When In₃Ga₂As₅ [C2, monoclinic] (lattice parameters set to In₃Ga₂P₅ values) is calculated with DFT-r2SCAN, the mean nearest-neighbour distance is 2.424 Å and the avg. NN distance at the As site (4 neighbors) is 2.479 Å.

We ran PET-OMAD-S (machine-learned potential) on ZrAuSn [P63/mmc] and found that its lowest ω_opt(Γ) (< 0 if imaginary) is -65.63 1/cm.

We ran DFT-PBEsol on AgNaIn2Te4 [I-42m] (on the lattice of AgCuIn2Te4) and found that its photon energy at which the absorption coefficient reaches 10 μm⁻¹ is 1.539 eV, its reflectance R at λ = 589 nm is 27.80 %, its n at 589 nm is 3.056, its k at 589 nm is 0.691, its n at 193 nm is 1.379 and its k at 193 nm is 2.206.

We ran DFT-HSE06 on Y₂Sn₃Si₂ [C2/m, monoclinic] and found that its volume is 23.4 A^3/atom.

When MgCd₃Se₄ [C2/m, monoclinic] (+2% [100] uniaxial strain) is calculated with DFT-HSE06, the longest Cd bond length in the first coordination shell is 2.861 Å and the mean transverse normal strain is -0.558 %.

When CsRb₃P₂Br₁₀ [Pmm2, orthorhombic] is calculated with DFT-HSE06, the unit-cell parameter a is 7.954 Å, the cell parameter along the b axis is 7.984 Å, the c-axis lattice parameter is 9.553 Å, the D_calc is 3.422 g/cm³, the mean nearest-neighbour distance is 2.774 Å and the minimum first-shell distance around Rb is 3.656 Å.

We ran SOGGA on V₃Cr₃Ge₂ [Pmm2, orthorhombic] (shear strain of +1.5% between the [010] and [001] directions) and found that its calculated VBM–CBM gap is 0.00 eV.

When Li₃PSe₄ [Pmn2₁, orthorhombic] is calculated with DFT-HSE06, the volume is 23.2 A^3/atom.